Computed values

crystal & space group & case & experiment & method & work function Φ [eV] \\
\hline
triclinic Eu$_8$In$_3$ & P-1 & (001) slab, 3 Eu termination above In & - & r2SCAN & 2.47 \\
cubic HfTi$_7$N$_8$ & Fm-3m & (100) slab, Ti$_4$N$_4$ termination above HfTi$_3$N$_4$ & - & r2SCAN & 2.77 \\
hexagonal TbRhIn & P-62m & (11-21) slab, RhIn termination above Tb & - & r2SCAN & 3.98 \\
rhombohedral K$_8$Na$_3$Tl$_{13}$ & R-3m & (01-12) slab, 2 Na termination above K & - & r2SCAN & 2.40 \\
tetragonal Zr$_2$Pd$_3$Cu & P4mm & (110) slab, Zr$_2$Pd$_3$Cu termination above Zr$_2$Pd$_3$Cu & - & r2SCAN & 4.12 \\
Y-124 (Y-124) & - & (001) slab, Cu$_4$O$_6$ termination above Ba$_2$YO$_2$ & - & r2SCAN & 6.09 \\
hexagonal tantalum disilicide & - & (0001) slab, TaSi$_2$ termination above TaSi$_2$ & TaSi2 (P6222): work function = 4.71 eV (298 K) & r2SCAN & 4.21 \\
hexagonal La$_{10}$Si$_8$O$_3$ & P6/mmm & (0001) slab, La$_3$Si$_8$ termination above La$_7$O$_3$ & - & r2SCAN & 3.09 \\